Simulation summary

Calculations on HgZn3STe3 (Amm2) with HSEsol yield a calculated direct band gap of 0.871 eV.